Simulation summary

crystal, symmetry, system, functional, result
Rh4Ni, "I4/m, No. 87", under an applied pressure of 2.5 GPa, r²SCAN, lowest optical phonon at the zone centre (negative if imaginary) 158.9 cm⁻¹
Zn5S4Te, "R3m, No. 160", under an applied pressure of 3 GPa, PBEsol, lowest optical phonon at the zone centre (negative if imaginary) 32.58 cm⁻¹
H4SnNBr3, R3, -, GAM, lowest optical phonon at the zone centre (negative if imaginary) 38.14 cm⁻¹
NbPt, "Pmma, No. 51", "uniaxial ε_[001] = +1.6%, ε⊥ = 0", HSE06, lowest optical phonon at the zone centre (negative if imaginary) 76.26 cm⁻¹
C49 TiSi2, Cmcm, +2% biaxial strain in the (100) plane, SevenNet-0 (machine-learned potential), lowest optical phonon at the zone centre (negative if imaginary) 109.1 cm⁻¹
CaPdH6, "R-3m, No. 166", -, r²SCAN, lowest optical phonon at the zone centre (negative if imaginary) 101.3 cm⁻¹
AgGaC4P2N2, Cmm2, -, PET-OMAD-S (machine-learned potential), lowest optical phonon at the zone centre (negative if imaginary) 32.58 cm⁻¹
KLi2F3, "Immm, No. 71", biaxially strained by +1.6% in the (010) plane, r²SCAN, lowest optical phonon at the zone centre (negative if imaginary) 126.0 cm⁻¹
HfNb2Mo, "P4/mmm, No. 123", -, PET-OMAD-S (machine-learned potential), lowest optical phonon at the zone centre (negative if imaginary) 100.6 cm⁻¹
InAu2Sb, "R-3m, No. 166", +0.8% [1-100] uniaxial strain, PBEsol, lowest optical phonon at the zone centre (negative if imaginary) 78.32 cm⁻¹
TlGaPAs, "R3m, No. 160", -, r²SCAN, lowest optical phonon at the zone centre (negative if imaginary) 29.73 cm⁻¹
ScGeTe, "P4/nmm, No. 129", -, PBEsol, lowest optical phonon at the zone centre (negative if imaginary) 77.74 cm⁻¹; resistivity from phonons at 300 K (in the basal plane) 20.74 μΩ cm; resistivity from phonons at 300 K (along c) 51.56 μΩ cm; electron-phonon coupling constant λ 0.617; electrons' mean free path at 300 K 5.282 nm
CuAl2SeTe3, "P1, No. 1", -, r²SCAN, lowest optical phonon at the zone centre (negative if imaginary) 60.26 cm⁻¹
LaMg, Cmcm, -, PBEsol, lowest optical phonon at the zone centre (negative if imaginary) -45.29 cm⁻¹
BeZn4S3Te2, R3m, -1% biaxial strain in the (10-10) plane, r²SCAN, lowest optical phonon at the zone centre (negative if imaginary) 34.33 cm⁻¹
C54 niobium disilicide, "Fddd, No. 70", -, r²SCAN, lowest optical phonon at the zone centre (negative if imaginary) 200.2 cm⁻¹